DFT results

At the GGA-PBEsol level, H_N in cubic ZrN (remark: not checked against measurements) shows an Ω_rel of 0.0 Å^3, a slope of the defect formation energy versus biaxial strain in the (001) plane (tensile positive) of 1 meV/% and a dE_f/dε (uniaxial stress ∥ [100], tensile ε > 0) of 0 meV/%.
At the DD-r²SCAN level, Sc_C in C (Fd3̄m) (most favourable atomic arrangement for each defect charge) (remark: the spin is unsure) shows a charge-state +1 relaxation volume, Fermi level pinned to the valence band edge of 12.9 Å^3, a relaxation volume at charge +1, Fermi level at the bottom of the conduction band of 13.8 Å^3, a lowest (most negative or least positive) strain derivative of the formation energy among defect orientations, (001) biaxial tension, charge state +1, Fermi level at the valence band maximum of -707 meV/%, a (dE_f/dε_∥)_max over orientations, (001) biaxial strain, tension positive, q = +1, E_F = E_VBM of -657 meV/%, a lowest slope of formation energy vs. tensile strain among defect orientations, uniaxial stress along [110], charge +1, Fermi level at the valence band maximum of -476 meV/% and a formation energy change per unit tensile strain under [110] uniaxial stress, highest value over orientations, q = +1, E_F at the valence band maximum of -225 meV/%.
According to GGA-PBEsol, Co_Rh in fcc Rh (remark: this method missed its lab check) has an Ω_rel of -2.4 Å^3, a slope of the defect formation energy versus biaxial strain in the (111) plane (tensile positive) of 66 meV/% and a dE_f/dε (uniaxial stress ∥ [100], tensile ε > 0) of 18 meV/%.
According to r2SCAN meta-GGA, a vanadium-on-aluminum substitution in B2 AlNi (remark: not checked against measurements) has an Ω_rel of 1.0 Å^3, a slope of the defect formation energy versus biaxial strain in the (001) plane (tensile positive) of -8 meV/% and a dE_f/dε (uniaxial stress ∥ [100], tensile ε > 0) of -2 meV/%.
At the HSE06 hybrid DFT level, Ag on Si's site in 4H-SiC (P63mc) (in its lowest form at each charge) (remark: not checked against measurements) shows a charge-state +1 relaxation volume, Fermi level pinned to the valence band edge of 8.1 Å^3, a relaxation volume at charge +1, Fermi level at the bottom of the conduction band of 8.5 Å^3, a dΔE_f/dε for (001) in-plane biaxial strain (positive in tension), q = +1, ε_F = 0 at the VBM of -213 meV/%, a lowest slope of formation energy vs. tensile strain among defect orientations, uniaxial stress along [100], charge +1, Fermi level at the valence band maximum of -126 meV/% and a formation energy change per unit tensile strain under [100] uniaxial stress, highest value over orientations, q = +1, E_F at the valence band maximum of -63 meV/%.
At the r2SCAN meta-GGA level, P_Ru in Ru (P6₃/mmc) shows an Ω_rel (supercell size: 216 sites) of -1.4 Å^3, a shortest defect–Ru distance of 2.63 Å and a Bader net charge of the phosphorus atom forming the defect of -0.38 e.
At the GGA-PBEsol level, Au_Ni–V_Ni in orthorhombic NiSi (Pnma) (in the most stable geometry along its diffusion pathway) (remark: a rival form or path lies close; not checked against measurements) shows an Ω_rel of 5.8 Å^3.
At the r2SCAN meta-GGA level, P_Si–Hᵢ in β-Si₃N₄ (P6₃/m) (most favourable atomic arrangement for each defect charge) (remark: not checked against measurements) shows a defect relaxation volume for q = 0 of 2.5 Å^3, a biaxial strain coefficient of the formation energy, (001) plane, tensile strain positive, charge state q = 0 of -193 meV/%, a rate of change of the formation energy with uniaxial-stress tensile strain along [100], q = 0, lowest value over orientations of -75 meV/% and a dE_f/dε for uniaxial stress ∥ [100] (ε > 0 in tension, q = 0, max. over orientations) of -26 meV/%.
At the HSE06 hybrid DFT level, Nᵢ–Nᵢ in m-HfO₂ (most favourable atomic arrangement for each defect charge) (remark: not checked against measurements) shows a defect relaxation volume for q = 0 of 11.4 Å^3, a biaxial strain coefficient of the formation energy, (001) plane, tensile strain positive, charge state q = 0 of -114 meV/% and a slope of defect formation energy vs. axial tensile strain, uniaxial stress in the [100] direction, q = 0 of -39 meV/%.
According to GGA-PBEsol, Mo on Cu's site in θ-CuAl2 (I4/mcm) (remark: not checked against measurements) has an Ω_rel of 8.8 Å^3, a slope of the defect formation energy versus biaxial strain in the (001) plane (tensile positive) of -89 meV/% and a dE_f/dε (uniaxial stress ∥ [100], tensile ε > 0) of -29 meV/%.
According to r2SCAN meta-GGA, interstitial Na in monoclinic ZrO2 (P21/c) (in the lowest form on its migration path) (remark: a rival form or path lies close; not checked against measurements) has a charge-state +1 relaxation volume, Fermi level pinned to the valence band edge of 8.4 Å^3 and a relaxation volume at charge +1, Fermi level at the bottom of the conduction band of 8.5 Å^3.
According to HSE06 hybrid DFT, C_Si–Cuᵢ in low quartz (SiO₂) (most favourable atomic arrangement for each defect charge) (remark: not checked against measurements) has a charge-state +1 relaxation volume, Fermi level pinned to the valence band edge of -29.3 Å^3, a relaxation volume at charge +1, Fermi level at the bottom of the conduction band of -12.5 Å^3, a dΔE_f/dε for (001) in-plane biaxial strain (positive in tension), q = +1, ε_F = 0 at the VBM of 94 meV/%, a lowest slope of formation energy vs. tensile strain among defect orientations, uniaxial stress along [100], charge +1, Fermi level at the valence band maximum of 12 meV/% and a formation energy change per unit tensile strain under [100] uniaxial stress, highest value over orientations, q = +1, E_F at the valence band maximum of 65 meV/%.
At the r2SCAN meta-GGA level, Al vacancy in Al (Fm-3m) shows an Ω_rel (supercell size: 108 sites) of -4.0 Å^3 and a vibrational contribution to the formation entropy of 1.3 k_B.
According to GGA-PBEsol, Liᵢ in cubic Sc₂O₃ (in the most stable geometry along its diffusion pathway) (remark: a rival form or path lies close; not checked against measurements) has a charge-state +1 relaxation volume, Fermi level pinned to the valence band edge of 4.7 Å^3 and a relaxation volume at charge +1, Fermi level at the bottom of the conduction band of 5.7 Å^3.
At the r2SCAN meta-GGA level, V_Al in Al-Ti compound Al₂Ti (Cmmm) (4-fold site of point symmetry m2m, a axis shorter than b axis) shows an Ω_rel (supercell size: 96 sites) of -2.7 Å^3.
At the DD-r²SCAN level, Asᵢ in zinc-blende GaAs (F4̄3m) (most favourable atomic arrangement for each defect charge) shows a defect relaxation volume for q = 0 of 27.0 Å^3, a minimum dE_f/dε over defect orientations for biaxial tensile strain in the (001) plane, charge state 0 of -155 meV/%, an upper bound over defect orientations of the formation energy change per unit tensile biaxial strain in the (001) plane, defect charge 0 of -123 meV/%, a rate of change of the formation energy with uniaxial-stress tensile strain along [110], q = 0, lowest value over orientations of -117 meV/% and a dE_f/dε for uniaxial stress ∥ [110] (ε > 0 in tension, q = 0, max. over orientations) of -4 meV/%.